Simulation summary

Within DFT-r2SCAN, Pt3Ag7 [C2/m] (ε_biax = +1.5% in the (001) plane) is found to have a longest Pt–neighbour distance in the first coordination sphere of 2.933 Å and an ε_zz (z normal to the (001) plane) of -1.631 %.

FePt2Ga [P4/mmm] was studied in DFT (LDA), where its calculated energy gap equals 0.0 eV.

Within GW (G₀W₀@r2SCAN), HfAl2F8 [C2/m] is found to have a calculated lowest direct bandgap of 6.198 eV.

Within SevenNet-l3i5 (machine-learned potential), RbK2P [Pm-3m] is found to have a volume of 40 Å^3/atom.

AsOF [Cc] (ε_biax = +3% in the (100) plane) was studied in TASK, where its calculated lowest direct bandgap equals 5.634 eV.

Within MS1, TaS2 [Fmm2] (same cell size and shape as TaSe2) is found to have a calculated energy gap of 0.0 eV.

Within SOGGA, BaRuF6 [R-3m] is found to have a highest spin magnetic moment among all atomic sites of 1.516 Bohr magnetons.

Within DFT-PBEsol, InGaTeS5 [P1] is found to have a ΔE_f of -0.3 eV per atom.